Simulation summary

HSE06 run on strontium rhodium antimonide Sr6RhSb2 (P-62m, no. 189), (10-10)-oriented surface, 7.5 Å slab finished: density of states within about 0.2 eV of the Fermi level = 0.505 states/eV per atom
GAM run on PtCu3 (I4/mmm), (100) surface, 3.7 Å film (remark: doubtful) finished: density of states within about 0.2 eV of the Fermi level = 0.402 states/eV per atom
HSE03 run on intermetallic Fe2Co2Al7(010) surface (C2/m, no. 12), 11.1 Å slab finished: density of states within about 0.2 eV of the Fermi level = 0.240 states/eV per atom, spin polarisation near the Fermi level = -0.36 %, largest spin moment on one atom = 2.655 μB
r²SCAN+SOC run on intermetallic TiTaMo3(010) surface (Fmm2, no. 42), 4.5 Å slab finished: density of states within about 0.2 eV of the Fermi level = 0.991 states/eV per atom
r²SCAN+SOC run on intermetallic MoIr3Al2(110) surface (P4/mmm, no. 123), 10.2 Å slab finished: density of states within about 0.2 eV of the Fermi level = 0.567 states/eV per atom
HSE06 run on TaWAu (P4/nmm) finished: density of states within about 0.2 eV of the Fermi level = 0.505 states/eV per atom
r²SCAN+rVV10 run on tantalum tin platinum sulfide TaSnPtS6 (Cm, no. 8) finished: density of states within about 0.2 eV of the Fermi level = 0.404 states/eV per atom
r²SCAN+rVV10 run on calcium aluminum silicide Ca3Al2Si2 (Immm, no. 71), (010)-oriented surface, 4.5 Å slab finished: density of states within about 0.2 eV of the Fermi level = 0.831 states/eV per atom
TM run on YSc4 (I4/m), (110) surface, 5.2 Å film finished: density of states within about 0.2 eV of the Fermi level = 2.545 states/eV per atom
HSE03 run on intermetallic Mn3Pt2Ni5 (Pmmm, no. 47) finished: density of states within about 0.2 eV of the Fermi level = 0.226 states/eV per atom, spin polarisation near the Fermi level = -3.44 %, largest spin moment on one atom = 4.025 μB
r2SCAN run on Pd3AuSn2Sb6 (R-3), (0001) surface, 7.5 Å film finished: density of states within about 0.2 eV of the Fermi level = 0.476 states/eV per atom
r²SCAN+SOC run on La3Pt3P2 (Cmcm), (110) surface, 7.8 Å film finished: density of states within about 0.2 eV of the Fermi level = 0.590 states/eV per atom